Calculations on a neutral V_{Sn} center (3-fold site) in CdPbS4Sn2 (Pm) (supercell of 32 atoms) with r²SCAN+rVV10 yield an average nearest-neighbor outward relaxation at the defect site of 0.001 angstrom and a maximum host-atom displacement Δr_max of 0.368 angstrom.